Simulation summary

Formula  Symmetry  Theory  Total magnetic moment per atom [μB per atom]
orthorhombic PtIrEu  Imma  r2SCAN meta-GGA  2.21